Relaxed structures from a DFT study of a regular Si-O bond near the interface of monoclinic HfO2(001) on amorphous SiO2

They can include metastable forms and reference structures, such as a clean host or a free molecule. Learned potentials proposed many of the starting structures, and made any amorphous part.

A reaction's end (ClHHf50O178Si39), relaxed in r2SCAN:
269
Lattice="11.4649 0 0 0.1224 11.5557 0 0 0 26.6217" pbc="T T T"
O 0.516 4.076 0.047
O 10.474 1.828 0.097
O 2.865 8.643 0.08
O 7.921 8.831 0.106
O 3.433 11.315 0.088
O 1.166 6.727 0.201
O 6.131 4.161 0.3
O 2.76 2.291 0.509
O 9.625 5.292 0.525
O 0.572 9.302 0.506
O 7.437 0.249 0.614
O 5.448 7.011 0.744
Hf 5.663 11.397 0.675
Hf 3.537 6.78 0.929
Hf 9.978 9.013 0.97
Hf 0.761 2.229 1.217
Hf 7.74 4.491 1.237
Hf 9.105 0.785 1.398
Hf 4.705 3.191 1.383
Hf 2.386 10.092 1.546
Hf 0.116 5.581 1.578
O 3.588 4.902 1.741
Hf 6.807 7.99 1.676
O 1.171 0.309 1.772
O 8.29 2.687 1.807
O 5.834 9.728 1.885
O 10.615 7.353 2
O 5.454 1.444 2.364
O 10.111 10.689 2.395
O 0.893 3.77 2.537
O 7.729 6.165 2.459
O 3.27 8.348 2.562
O 10.796 1.745 2.738
O 8.597 8.67 2.721
O 6.277 4.021 2.821
O 1.646 6.27 2.831
O 3.834 10.963 2.778
O 3.524 2.856 3.223
O 10.305 5.114 3.226
O 8.122 0.558 3.28
O 1.226 9.734 3.272
O 5.872 7.583 3.495
Hf 0.192 0.001 3.654
Hf 7.126 2.294 3.684
Hf 2.603 4.622 3.694
Hf 9.479 6.972 3.709
Hf 4.818 9.352 3.747
Hf 3.954 1.055 4.022
Hf 10.844 3.354 4.149
Hf 1.756 7.933 4.131
Hf 8.648 10.304 4.098
Hf 6.302 5.689 4.17
O 1.916 0.788 4.404
O 8.839 3.028 4.511
O 4.303 5.399 4.47
O 6.633 10.041 4.454
O 11.21 7.557 4.571
O 5.848 1.317 5.04
O 10.528 10.555 5.05
O 1.292 3.642 5.09
O 8.205 5.934 5.113
O 3.631 8.254 5.16
O 11.13 1.474 5.345
O 4.352 10.729 5.349
O 6.585 3.785 5.385
O 2.05 6.085 5.426
O 8.931 8.394 5.371
O 3.575 2.049 5.889
O 1.347 8.982 5.926
O 8.257 11.312 5.927
O 10.481 4.393 5.951
O 5.94 6.589 6.054
Hf 1.575 1.739 6.281
Hf 8.465 4.047 6.347
Hf 10.832 8.63 6.344
Hf 6.257 10.973 6.297
Hf 3.914 6.359 6.381
Hf 9.873 0.431 6.723
Hf 5.295 2.751 6.709
Hf 3.092 9.659 6.748
Hf 0.755 5.064 6.781
Hf 7.685 7.35 6.784
O 4.333 4.529 7.123
O 6.69 9.128 7.081
O 2.125 11.454 7.052
O 8.953 2.25 7.165
O 11.321 6.871 7.248
O 6.19 1.054 7.682
O 1.627 3.355 7.694
O 10.858 10.287 7.655
O 8.563 5.65 7.763
O 3.987 7.961 7.77
O 4.762 10.537 7.937
O 0.076 1.289 7.959
O 6.992 3.622 7.995
O 9.339 8.195 8.025
O 2.433 5.913 8.069
O 8.794 0.096 8.528
O 4.236 2.433 8.507
O 1.993 9.304 8.529
O 11.118 4.703 8.602
O 6.666 7.049 8.679
Hf 7.851 1.877 8.949
Hf 5.671 8.831 8.929
Hf 1.087 11.134 8.895
Hf 3.299 4.201 8.977
Hf 10.222 6.519 9.065
Hf 4.678 0.623 9.307
Hf 0.099 2.888 9.353
Hf 7.113 5.196 9.409
Hf 9.389 9.847 9.351
Hf 2.484 7.564 9.457
O 2.688 0.277 9.692
O 7.389 9.568 9.696
O 5.084 4.943 9.803
O 9.585 2.425 9.896
O 0.539 7.04 9.959
O 11.283 10.128 10.214
O 6.522 0.862 10.336
O 1.932 3.228 10.278
O 8.954 5.397 10.395
O 4.44 7.752 10.386
O 5.12 10.236 10.517
O 0.455 1.019 10.571
O 7.271 3.317 10.571
O 2.848 5.591 10.698
O 9.71 7.941 10.702
O 4.234 1.772 11.013
O 2.121 8.794 11.145
O 8.99 10.962 11.116
O 11.152 3.91 11.224
Hf 4.768 5.979 11.54
O 6.732 6.145 11.47
Hf 2.323 1.248 11.576
Hf 9.104 3.601 11.605
Hf 7.07 10.468 11.595
Hf 0.126 8.269 11.708
Hf 10.756 11.548 11.849
Hf 1.384 4.646 11.925
Hf 3.889 9.452 11.934
Hf 5.983 2.151 11.972
Hf 8.44 7.04 12.332
O 7.561 8.753 12.315
O 3.058 11.136 12.31
O 4.965 3.988 12.533
O 1.459 6.81 12.597
O 11 9.836 12.717
O 9.653 1.677 12.802
O 2.456 3.045 12.802
O 7.282 0.578 12.902
O 3.989 7.586 12.99
O 0.748 0.661 13.148
O 7.574 3.016 13.094
O 9.27 4.956 13.081
O 10.496 7.057 13.114
O 5.506 10.324 13.107
O 4.872 1.364 13.506
Si 3.72 3.74 13.561
O 3.176 5.309 13.554
Si 2.677 6.866 13.644
Si 8.263 1.652 13.668
O 0.378 4.736 13.664
Si 10.505 5.599 13.929
Si 5.224 11.485 14.236
O 8.14 6.992 14.332
O 1.611 9.792 14.255
Si 0.898 11.293 14.468
O 3.933 3.272 15.038
O 10.845 11.079 15.05
H 0.605 3.836 15.09
O 2.263 7.394 15.103
O 4.014 10.847 15.089
O 8.236 1.605 15.291
O 6.19 0.127 15.42
O 10.338 5.481 15.526
O 8.941 9.217 15.521
Si 1.579 8.799 15.556
O 1.644 0.363 15.692
Si 8.255 7.741 15.739
O 11.486 8.67 15.935
Si 10.346 9.843 15.989
Si 6.918 1.295 16.244
Cl 0.727 3.205 16.236
Si 2.993 11.045 16.304
O 6.046 2.667 16.433
O 6.776 7.865 16.357
Si 4.638 3.476 16.47
O 4.74 5.083 16.664
O 2.427 9.56 16.714
O 9.076 7.031 16.982
Si 10.26 5.932 17.082
O 0.202 6.593 17.542
O 10.243 10.395 17.487
O 3.516 0.254 17.56
O 3.608 2.902 17.555
O 4.597 7.631 17.605
O 7.222 0.719 17.728
Si 6.096 8.264 17.752
Si 4.226 6.065 17.86
O 6.311 9.849 17.895
O 2.652 5.937 18.11
O 9.979 4.793 18.244
Si 3.138 1.608 18.381
O 1.559 1.58 18.694
Si 7.043 11.021 18.739
Si 1.244 6.369 18.752
O 6.684 7.609 19.13
Si 10.081 10.574 19.071
O 5.049 5.544 19.153
O 8.484 10.621 19.388
O 10.739 0.36 19.505
O 1.418 7.723 19.607
O 4.012 1.665 19.721
Si 10.725 4.399 19.665
O 0.658 5.216 19.719
Si 0.414 1.45 19.839
O 11.077 2.844 19.885
O 10.797 9.345 19.857
O 5.972 11.315 19.914
Si 6.166 6.346 19.995
O 7.412 5.39 20.317
Si 0.774 8.912 20.467
O 1.838 10.146 20.454
Si 4.852 0.732 20.723
O 9.824 4.805 20.956
O 1.202 1.022 21.218
O 5.44 6.75 21.401
O 5.88 1.661 21.542
Si 8.351 4.977 21.565
Si 2.205 11.248 21.602
O 3.818 11.525 21.606
O 5.223 4.141 21.971
O 0.569 8.475 22.023
O 7.763 3.571 22.181
Si 6.263 2.967 22.386
Si 5.026 5.657 22.52
O 8.304 6.175 22.685
O 1.699 10.61 23.03
O 3.537 5.792 23.074
Si 0.736 9.321 23.392
O 5.993 5.818 23.81
O 6.06 2.465 23.923
O 10.755 9.788 23.93
Si 7.384 6.588 23.975
O 7.099 8.15 24.248
O 10.117 0.682 24.319
O 11.226 2.972 24.409
O 1.695 4.676 24.357
Si 3.21 5.168 24.543
O 8.263 10.397 24.49
O 3.518 1.424 24.587
O 1.317 8.391 24.583
O 10.691 5.489 24.752
Si 9.794 10.746 24.789
Si 4.796 2.424 24.905
O 4.128 3.884 24.935
Si 0.318 4.348 25.058
Si 11.076 1.597 25.197
O 8.123 6.008 25.304
Si 7.256 9.398 25.287
O 1.11 1.054 25.665
O 3.444 6.23 25.682
O 5.924 10.186 25.712
Si 9.666 6.203 25.771
Si 2.743 1.084 25.973
O 10.121 7.713 26
Si 1.365 8.21 26.183
O 5.199 1.823 26.377
O 9.961 10.751 26.409

A reaction's end (ClHHf50O178Si39), relaxed in r2SCAN:
269
Lattice="11.4649 0 0 0.1224 11.5557 0 0 0 26.6217" pbc="T T T"
O 10.484 1.848 0.108
O 0.529 4.094 0.057
O 2.884 8.657 0.107
O 7.931 8.838 0.106
O 3.443 11.327 0.099
O 1.171 6.752 0.196
O 6.145 4.17 0.304
O 2.772 2.304 0.521
O 9.642 5.317 0.527
O 0.589 9.326 0.528
O 7.454 0.253 0.626
Hf 5.68 11.407 0.673
O 5.446 7.015 0.778
Hf 3.533 6.789 0.959
Hf 9.99 9.034 0.976
Hf 0.772 2.248 1.228
Hf 7.753 4.509 1.239
Hf 9.118 0.805 1.408
Hf 4.721 3.203 1.393
Hf 0.129 5.603 1.582
Hf 2.403 10.113 1.567
Hf 6.814 8.007 1.681
O 1.185 0.33 1.786
O 8.3 2.703 1.804
O 3.595 4.903 1.751
O 5.833 9.742 1.885
O 10.627 7.374 2.001
O 5.468 1.46 2.371
O 10.126 10.708 2.404
O 0.907 3.791 2.546
O 7.741 6.184 2.458
O 3.283 8.371 2.581
O 10.807 1.765 2.746
O 8.607 8.692 2.724
O 6.289 4.042 2.823
O 1.673 6.297 2.817
O 3.846 10.986 2.798
O 10.324 5.138 3.229
O 8.141 0.583 3.293
O 3.548 2.875 3.254
O 1.242 9.759 3.292
O 5.896 7.61 3.512
Hf 0.205 0.023 3.666
Hf 7.131 2.312 3.688
Hf 2.612 4.64 3.7
Hf 9.49 6.993 3.711
Hf 4.829 9.371 3.76
Hf 3.967 1.071 4.043
Hf 1.764 7.951 4.141
Hf 8.659 10.323 4.105
Hf 10.852 3.375 4.154
Hf 6.312 5.71 4.172
O 1.929 0.814 4.418
O 8.843 3.069 4.496
O 4.312 5.429 4.467
O 6.644 10.073 4.452
O 11.216 7.587 4.572
O 5.859 1.339 5.043
O 1.303 3.657 5.1
O 8.211 5.957 5.108
O 10.543 10.57 5.063
O 3.639 8.273 5.169
O 11.138 1.49 5.353
O 6.585 3.801 5.39
O 2.053 6.102 5.412
O 8.938 8.418 5.375
O 4.361 10.746 5.366
O 3.592 2.041 5.947
O 10.485 4.413 5.948
O 1.357 8.985 5.949
O 8.272 11.315 5.941
O 5.948 6.601 6.066
Hf 1.583 1.751 6.297
Hf 8.471 4.074 6.34
Hf 6.267 11.002 6.303
Hf 3.916 6.384 6.376
Hf 10.838 8.656 6.358
Hf 9.894 0.433 6.731
Hf 5.312 2.78 6.734
Hf 0.762 5.078 6.78
Hf 7.688 7.388 6.777
Hf 3.094 9.683 6.761
O 8.953 2.255 7.122
O 4.326 4.542 7.12
O 6.684 9.157 7.088
O 2.113 11.465 7.061
O 11.312 6.885 7.24
O 6.192 1.075 7.665
O 1.642 3.365 7.7
O 8.557 5.689 7.747
O 10.875 10.298 7.68
O 3.991 7.98 7.769
O 0.078 1.297 7.978
O 7.01 3.659 7.99
O 2.421 5.933 8.038
O 9.337 8.231 8.039
O 4.762 10.568 7.962
O 8.814 0.115 8.544
O 4.335 2.501 8.636
O 11.122 4.713 8.588
O 2.019 9.351 8.558
O 6.68 7.104 8.684
Hf 7.879 1.896 8.909
Hf 5.666 8.865 8.944
Hf 1.103 11.164 8.935
Hf 3.301 4.24 8.98
Hf 10.218 6.533 9.053
Hf 4.686 0.63 9.333
Hf 0.127 2.897 9.354
Hf 7.102 5.262 9.391
Hf 2.477 7.562 9.445
Hf 9.378 9.865 9.391
O 2.685 0.424 9.664
O 7.374 9.631 9.724
O 5.087 4.989 9.799
O 9.582 2.473 9.862
O 0.505 7.039 9.957
O 6.564 0.95 10.273
O 1.972 3.239 10.272
O 11.268 10.167 10.251
O 8.949 5.421 10.371
O 4.427 7.802 10.378
O 5.127 10.294 10.535
O 0.454 1.054 10.64
O 7.283 3.387 10.552
O 2.839 5.651 10.657
O 9.672 7.984 10.718
O 2.086 8.7 11.115
O 11.163 3.909 11.178
O 8.962 10.977 11.204
O 4.327 1.509 11.269
O 6.714 6.178 11.478
Hf 9.154 3.658 11.582
Hf 4.734 5.945 11.594
Hf 7.008 10.553 11.617
Hf 2.34 1.228 11.681
Hf 0.109 8.264 11.722
Hf 6.045 2.4 11.822
Hf 1.407 4.654 11.898
Hf 3.848 9.417 11.869
Hf 10.773 11.548 11.9
O 2.742 10.942 12.117
Hf 8.386 7.109 12.334
O 4.841 3.972 12.406
O 7.458 8.828 12.355
O 1.45 6.838 12.636
O 9.561 1.646 12.761
O 2.494 3.093 12.76
O 11.039 9.838 12.767
O 7.018 0.749 12.868
O 3.976 7.685 13.016
O 7.568 3.103 13.093
O 9.236 5.012 13.05
O 10.45 7.104 13.126
O 5.294 10.413 13.179
O 0.731 0.67 13.287
O 3.347 5.429 13.437
O 0.318 4.767 13.508
Si 8.168 1.681 13.61
Si 2.686 6.916 13.65
Si 3.613 3.806 13.769
Si 10.498 5.617 13.895
O 3.74 0.926 13.953
O 8.078 6.99 14.315
O 1.635 9.736 14.35
Si 4.884 11.275 14.484
Si 0.927 11.235 14.558
H 3.172 1.263 14.667
O 4.793 3.283 14.756
O 2.263 7.327 15.144
O 8.225 1.47 15.21
O 10.893 11.022 15.182
O 5.902 0.431 15.367
Cl 2.152 3.815 15.416
O 10.388 5.426 15.501
O 8.839 9.226 15.5
Si 1.454 8.661 15.577
O 4.097 10.352 15.558
Si 8.2 7.723 15.724
O 11.332 8.482 15.741
O 1.77 0.248 15.773
Si 10.296 9.728 15.97
Si 6.949 1.298 16.235
Si 4.887 3.385 16.387
O 6.727 7.809 16.358
O 6.369 2.757 16.645
Si 2.893 10.758 16.565
O 4.741 4.951 16.762
O 9.063 7.002 16.928
O 2.092 9.376 16.894
Si 10.26 5.917 17.039
O 3.856 2.426 17.184
O 0.185 6.591 17.546
O 10.252 10.098 17.519
O 7.307 0.536 17.605
O 4.569 7.541 17.628
Si 6.066 8.184 17.767
Si 4.199 5.973 17.903
O 6.308 9.761 17.948
O 3.442 11.503 17.873
O 2.621 5.861 18.127
O 9.985 4.754 18.182
Si 3.175 1.514 18.316
O 1.601 1.772 18.587
Si 7.082 10.955 18.721
Si 1.221 6.327 18.759
O 6.68 7.516 19.122
Si 10.121 10.506 19.059
O 4.987 5.493 19.231
O 10.841 0.314 19.276
O 8.526 10.605 19.397
O 4.048 1.74 19.648
Si 10.691 4.354 19.624
O 1.394 7.662 19.638
Si 0.444 1.455 19.696
O 0.629 5.157 19.699
O 11.011 2.788 19.818
O 6.009 11.377 19.849
Si 6.144 6.288 20.021
O 10.814 9.356 19.967
O 7.384 5.322 20.329
O 1.893 10.081 20.434
Si 0.804 8.874 20.502
Si 4.871 0.781 20.654
O 9.804 4.769 20.919
O 1.221 0.99 21.068
O 5.463 6.747 21.43
O 3.71 0.002 21.516
O 5.883 1.685 21.515
Si 2.228 11.243 21.527
Si 8.348 4.948 21.568
O 5.232 4.146 22.009
O 0.632 8.456 22.064
O 7.775 3.552 22.214
Si 6.269 2.962 22.399
Si 5.04 5.663 22.556
O 8.312 6.164 22.671
O 1.715 10.656 22.978
O 3.552 5.812 23.104
Si 0.777 9.361 23.395
O 6.013 5.826 23.838
O 6.062 2.433 23.924
O 10.79 9.824 23.922
Si 7.408 6.595 23.97
O 7.126 8.16 24.238
O 10.123 0.706 24.328
O 11.232 2.992 24.421
O 1.717 4.672 24.37
O 8.288 10.402 24.49
O 3.52 1.433 24.599
Si 3.226 5.175 24.567
O 1.364 8.462 24.605
O 10.721 5.516 24.757
Si 9.816 10.762 24.79
Si 4.804 2.423 24.913
O 4.153 3.89 24.942
Si 0.334 4.364 25.068
Si 11.083 1.616 25.209
O 8.153 6.024 25.297
Si 7.277 9.406 25.284
O 1.116 1.07 25.677
O 3.454 6.229 25.713
O 5.946 10.199 25.706
Si 9.691 6.229 25.774
Si 2.748 1.097 25.988
O 10.14 7.742 25.998
Si 1.385 8.242 26.199
O 5.21 1.829 26.386
O 9.98 10.765 26.41

A reaction's end (ClHHf50O178Si39), relaxed in r2SCAN:
269
Lattice="11.4649 0 0 0.1224 11.5557 0 0 0 26.6217" pbc="T T T"
O 0.521 4.075 0.039
O 10.47 1.836 0.091
O 2.87 8.637 0.085
O 7.924 8.838 0.107
O 3.43 11.31 0.08
O 1.165 6.723 0.196
O 6.127 4.153 0.289
O 2.758 2.287 0.502
O 9.633 5.286 0.53
O 0.574 9.301 0.504
O 7.435 0.251 0.608
O 5.452 7.004 0.742
Hf 5.661 11.399 0.674
Hf 3.541 6.775 0.933
Hf 9.98 9.012 0.969
Hf 0.759 2.226 1.211
Hf 7.735 4.49 1.227
Hf 9.104 0.784 1.392
Hf 4.703 3.185 1.373
Hf 2.389 10.091 1.545
Hf 0.119 5.576 1.575
O 3.59 4.896 1.737
Hf 6.809 7.987 1.673
O 1.17 0.306 1.765
O 8.29 2.687 1.798
O 5.833 9.724 1.876
O 10.619 7.351 1.994
O 5.455 1.441 2.351
O 10.112 10.686 2.39
O 0.895 3.767 2.529
O 7.732 6.161 2.452
O 3.273 8.345 2.561
O 10.794 1.742 2.73
O 8.6 8.666 2.716
O 6.277 4.019 2.812
O 1.654 6.267 2.822
O 3.838 10.962 2.768
O 3.527 2.851 3.218
O 10.311 5.112 3.223
O 8.123 0.557 3.273
O 1.229 9.731 3.267
O 5.875 7.579 3.49
Hf 0.315 11.554 3.648
Hf 7.127 2.293 3.677
Hf 2.605 4.617 3.688
Hf 9.481 6.967 3.703
Hf 4.818 9.348 3.741
Hf 3.956 1.051 4.016
Hf 10.844 3.35 4.143
Hf 1.758 7.928 4.125
Hf 8.651 10.301 4.09
Hf 6.304 5.685 4.164
O 1.918 0.785 4.394
O 6.635 10.037 4.442
O 8.839 3.026 4.503
O 4.306 5.392 4.463
O 11.212 7.551 4.563
O 5.849 1.314 5.027
O 10.53 10.551 5.043
O 1.293 3.636 5.081
O 8.207 5.929 5.106
O 3.633 8.247 5.156
O 11.131 1.469 5.335
O 4.351 10.724 5.338
O 6.587 3.781 5.38
O 2.053 6.079 5.417
O 8.934 8.39 5.363
O 3.577 2.041 5.887
O 10.482 4.385 5.945
O 1.346 8.974 5.917
O 8.258 11.305 5.919
O 5.941 6.584 6.046
Hf 1.576 1.732 6.274
Hf 8.466 4.043 6.344
Hf 10.834 8.622 6.337
Hf 6.257 10.965 6.286
Hf 3.916 6.352 6.374
Hf 9.874 0.426 6.714
Hf 5.298 2.747 6.705
Hf 3.09 9.649 6.742
Hf 0.759 5.056 6.771
Hf 7.686 7.344 6.775
O 2.122 11.442 7.038
O 4.34 4.526 7.122
O 6.69 9.12 7.069
O 8.954 2.243 7.154
O 11.319 6.863 7.237
O 10.854 10.278 7.647
O 6.187 1.045 7.664
O 1.627 3.346 7.681
O 8.567 5.646 7.756
O 3.989 7.948 7.769
O 0.076 1.278 7.946
O 4.759 10.522 7.92
O 6.995 3.615 7.996
O 9.34 8.189 8.021
O 2.432 5.906 8.059
O 8.798 0.093 8.521
O 4.246 2.433 8.511
O 1.991 9.289 8.517
O 11.122 4.698 8.589
O 6.67 7.045 8.665
Hf 7.855 1.874 8.941
Hf 5.668 8.818 8.921
Hf 1.08 11.117 8.882
Hf 3.312 4.206 8.98
Hf 10.227 6.511 9.053
Hf 4.666 0.604 9.277
Hf 0.106 2.88 9.335
Hf 9.383 9.842 9.339
Hf 7.114 5.202 9.413
Hf 2.499 7.546 9.457
O 2.673 0.269 9.669
O 7.384 9.574 9.676
O 5.097 4.94 9.811
O 9.588 2.422 9.886
O 0.537 7.038 9.951
O 11.271 10.123 10.212
O 6.515 0.85 10.303
O 1.937 3.222 10.255
O 8.976 5.379 10.383
O 4.449 7.746 10.392
O 5.11 10.235 10.495
O 0.439 1.009 10.559
O 7.284 3.297 10.582
O 2.869 5.599 10.682
O 9.695 7.943 10.705
O 4.224 1.704 11.002
O 2.121 8.803 11.124
O 8.975 10.959 11.112
O 11.151 3.904 11.199
O 6.764 6.145 11.431
Hf 2.301 1.239 11.56
Hf 9.129 3.619 11.586
Hf 4.797 5.968 11.578
Hf 7.052 10.469 11.569
Hf 0.135 8.268 11.694
Hf 10.738 11.544 11.843
Hf 5.955 2.13 11.922
Hf 1.382 4.655 11.91
Hf 3.883 9.452 11.917
Hf 8.473 7.076 12.344
O 7.497 8.738 12.276
O 3.031 11.128 12.305
O 4.898 3.911 12.423
O 1.486 6.82 12.564
O 10.976 9.832 12.713
O 9.613 1.702 12.804
O 2.432 3.031 12.77
O 7.263 0.609 12.873
O 10.55 7.002 13.042
O 3.992 7.614 13.001
O 0.722 0.677 13.138
O 7.523 3.054 13.122
O 9.253 4.955 13.119
O 5.492 10.349 13.08
O 4.863 1.389 13.512
Si 3.7 3.719 13.524
O 3.211 5.316 13.491
O 0.402 4.724 13.622
Si 2.683 6.869 13.628
Si 8.226 1.671 13.67
H 6.986 4.295 13.899
Si 10.545 5.57 13.926
Si 5.2 11.496 14.214
O 1.578 9.819 14.258
O 8.418 7.265 14.354
Cl 6.344 5.314 14.499
Si 0.886 11.326 14.467
O 3.825 3.275 15.02
O 2.218 7.399 15.078
O 3.986 10.862 15.064
O 10.836 11.136 15.064
O 8.166 1.648 15.293
O 6.18 0.095 15.394
O 10.411 5.443 15.54
Si 1.545 8.807 15.543
O 1.638 0.41 15.687
Si 8.349 7.856 15.824
O 8.911 9.398 15.811
O 11.453 8.723 15.958
Si 10.386 9.96 16.098
Si 6.851 1.282 16.236
Si 2.972 11.047 16.285
O 6.837 7.838 16.384
O 5.905 2.598 16.453
Si 4.508 3.432 16.467
O 2.41 9.562 16.691
O 4.621 5.013 16.756
O 9.163 7.061 17.013
Si 10.324 5.944 17.079
O 3.413 2.847 17.491
O 0.272 6.599 17.532
O 3.498 0.213 17.564
O 4.619 7.595 17.591
O 10.461 10.572 17.577
O 7.196 0.715 17.711
Si 6.106 8.252 17.75
Si 4.223 6.051 17.926
O 6.277 9.845 17.878
O 10.059 4.796 18.242
O 2.664 5.954 18.238
Si 3.069 1.553 18.376
O 1.5 1.466 18.727
Si 7.023 11.012 18.714
Si 1.252 6.441 18.803
Si 10.093 10.645 19.14
O 5.083 5.555 19.198
O 6.688 7.64 19.151
O 8.478 10.606 19.328
O 1.423 7.83 19.589
O 10.65 0.436 19.715
O 3.998 1.665 19.678
Si 10.752 4.451 19.705
O 0.634 5.341 19.807
Si 0.405 1.473 19.928
O 11.167 2.915 19.919
O 10.78 9.399 19.92
O 5.969 11.317 19.903
Si 6.188 6.38 20.029
O 7.438 5.431 20.343
Si 0.775 8.982 20.493
O 1.823 10.229 20.481
Si 4.853 0.755 20.695
O 9.823 4.813 20.981
O 1.228 1.089 21.299
O 5.461 6.784 21.433
O 5.887 1.704 21.482
O 3.713 0.011 21.616
Si 8.356 4.992 21.594
Si 2.222 11.299 21.648
O 5.223 4.167 21.966
O 0.605 8.504 22.037
O 7.759 3.585 22.193
Si 6.255 2.983 22.371
Si 5.029 5.676 22.534
O 8.313 6.179 22.723
O 3.537 5.812 23.077
O 1.73 10.632 23.066
Si 0.761 9.341 23.412
O 5.991 5.812 23.83
O 6.036 2.448 23.893
O 10.777 9.803 23.94
Si 7.378 6.586 24.003
O 10.108 0.69 24.317
O 1.686 4.693 24.345
O 7.092 8.149 24.261
O 11.23 2.973 24.4
Si 3.204 5.172 24.539
O 8.271 10.389 24.484
O 3.502 1.419 24.576
O 1.332 8.392 24.589
O 10.678 5.483 24.75
Si 9.798 10.75 24.79
Si 4.781 2.417 24.888
O 4.116 3.879 24.915
Si 0.315 4.351 25.052
Si 11.072 1.601 25.193
O 8.111 6.007 25.337
Si 7.258 9.404 25.29
O 1.102 1.051 25.664
O 3.446 6.221 25.687
O 5.927 10.194 25.705
Si 9.665 6.2 25.779
Si 2.736 1.079 25.968
O 10.119 7.712 25.997
Si 1.371 8.207 26.187
O 5.191 1.819 26.36
O 9.962 10.756 26.41
